Ti3Co2Ga3 (space group P-62m), (10-10) surface, 11.4 Å film | r2SCAN meta-GGA | surface energy 2.45 J/m²
Mn2NiO8 (space group P-3), sheet, 1 layer | r²SCAN+rVV10 | ionization potential 8.14 eV
Hf2TiGeO8 (space group P2), neutral hafnium vacancy (site 2 of 2), 36-atom cell, from the pure elements | PET-OMat-S+D3(BJ) (machine-learned potential) | formation energy 15.77 eV
In5Ga2As7 (space group R3m), neutral As vacancy (site 3 of 7), 42-atom cell, from the pure elements | r2SCAN meta-GGA (remark: doubtful) | formation energy 2.63 eV
Sr3Bi2Se6 (space group R-3m), As substituting for Bi, 1 in 6 | HISS | calculated widest gap near the Fermi level 1.392 eV | calculated gap between filled and empty levels 1.392 eV
Cd3PCl3 (space group Pm), aluminum dopant on a cadmium site (site 2 of 3), 1 in 12 | r2SCAN meta-GGA | lattice constant a 6.986 Å | lattice constant b 4.401 Å | lattice constant c 7.039 Å | mean distance from the doped site to its 4 nearest neighbours 2.231 Å | change in volume per atom 2.351 %
SnPb3 (space group I-42d) | PBEsol+SOC | calculated band gap 0.00 eV
CsAgSe4 (space group P212121), neutral selenium vacancy (next to 1 Ag and 1 Se), 24-atom cell, from the pure elements | HSE06 hybrid DFT (remark: doubtful: it includes the strain energy of another functional's geometry) | formation energy 0.47 eV